Simulation summary

D019 InTi3 in P63/mmc, partner: Zn(0001); r²SCAN; r2SCAN work of adhesion to Zn(0001) 2.84 J m-2; wetting ratio W_ad/2γ with Zn(0001) (r²SCAN) 3.65
Fe3Mn2Si in P4/nmm; r²SCAN; r2SCAN work of adhesion to Zn(0001) 2.08 J m-2
InHf3 in Pm-3m, partner: Zn(0001); r²SCAN; r2SCAN work of adhesion to Zn(0001) 2.67 J m-2; wetting ratio W_ad/2γ with Zn(0001) (r²SCAN) 3.43
rock salt indium arsenide in Fm-3m; r²SCAN; r2SCAN work of adhesion to Zn(0001) 0.66 J m-2; r2SCAN interface energy with Zn(0001) 0.09 J m-2; wetting ratio W_ad/2γ with Zn(0001) (r²SCAN) 0.85